Computed values

1T-SiTe2 [P-3m1], Cl substituting for Te, 1 in 18 by HSE06+D3(BJ) (remark: doubtful: it includes the strain energy of another functional's geometry) → substitution energy -1.2 eV
MgCaP [I4/mmm, no. 139], lead incorporated on the magnesium sublattice, 1 in 10 by r²SCAN+SOC (remark: doubtful: it includes the strain energy of another functional's geometry) → substitution energy 1.5 eV
Pt$_9$Ca$_2$Sr [R$\bar{3}$m, no. 166], sodium incorporated on the strontium sublattice, 1 in 4 by PBEsol (remark: doubtful) → substitution energy 2.2 eV
CaSb [P-62m], Bi substituting for Sb (site 2 of 2), 1 in 18 by rMS-RPBEl (remark: doubtful: it includes the strain energy of another functional's geometry) → substitution energy 0.3 eV
Cu$_3$Pd$_5$ [Cmmm, no. 65], silver incorporated on the copper sublattice (next to 2 Cu and 10 Pd), 1 in 12 by HSE06 → substitution energy 0.3 eV
La3HfSb5 [P63/mcm], Y substituting for La, 1 in 12 by r2SCAN → substitution energy 0.7 eV
AgBa$_2$B$_2$O$_6$ [C2/m, no. 12], silicon incorporated on the boron sublattice, 1 in 6 by r²SCAN+SOC (remark: doubtful: it includes the strain energy of another functional's geometry) → substitution energy -0.2 eV
In$_4$Se$_3$S [P6$_3$mc, no. 186], arsenic incorporated on the selenium sublattice (site 3 of 3), 1 in 18 by r²SCAN+D3(BJ) → substitution energy 1.8 eV